Computed values

Q: What does r2SCAN+rVV10 give for the band of the antisymmetric Si-O stretch of O bonded to two Si (one mode per cell) at the reacting site after the step O-H* + SiPh(OMe)3 → O-SiPh(OMe)2* + MeOH on amorphous SiO2 slab bearing 4.1 OH per square nanometer of surface (1.5 nm² cell) (remark: one small patch, and a learned potential made the glass; the product may have lower forms)?
A: The mean length of the bonds involved in the stretch is 1.639 Å, the Cartesian harmonic force constant k coupling the two atoms along their bond is 22.9 eV/Å² and the share of the assigned vibration in the band is 52 %.

Q: What does rev-vdW-DF2 give for the band of the symmetric B-H stretch of BH2 bonded to two Ge (one mode per cell) at the reacting site after the step BH3(g) + H* → BH2* + H2(g) (at a surface Ge atom next to Ge) on (2×1) phase of H-covered Si(001) (2.4 nm² cell) (remark: the product may have lower forms)?
A: The mean length of the bonds involved in the stretch is 1.207 Å.